Calculations on C4 Hf1 Si3 (#156) with PBEsol (remark: doubtful) yield a m_e* of 0.77 m₀.
Calculations on C2 Ta1 V1 (#187) with PET-OMAD-S (machine-learned potential) (remark: without LO-TO splitting) yield a highest phonon wavenumber at q = 0 (without LO–TO splitting) of 730 cm-1.
Calculations on Cd3HgS2Se2 (Pmm2) with MACE-MPA-0 (machine-learned potential) yield an E_f of -0.52 eV per atom.
Calculations on Co3 Mn1 Pd2 Pt2 (#47) with MACE-MPA-0 (machine-learned potential) yield a G_Hill of 80.59 GPa, an E_VRH of 209.3 GPa, a Voigt-Reuss-Hill Poisson ratio ν_VRH of 0.299, a longitudinal wave velocity of the polycrystalline aggregate of 4.714 km s⁻¹, a polycrystalline shear wave velocity of 2.526 km s⁻¹ and a Debye temperature derived from elastic moduli of 350.9 K.
Calculations on Hf1 Si2 Ti1 (#11) with PBEsol yield a distance from titanium to the closest atom in its first coordination shell of 2.578 angstrom and a largest Ti–ligand distance in the first coordination shell of 2.813 angstrom.
With PET-OMat-S (machine-learned potential), we obtain for Bi1 Cd1 P1 Sn1 (#160) (remark: without LO-TO splitting) a highest phonon wavenumber at q = 0 (without LO–TO splitting) of 292 cm-1.
Calculations on L12-ordered Fe₃Au with PBEsol yield a mean atomic volume of 12.7 A^3/atom.
Calculations on Ni3Zn (Pm-3m) (on the lattice of Ni3Si) with PBEsol yield a Debye temperature derived from elastic moduli of 461.2 K.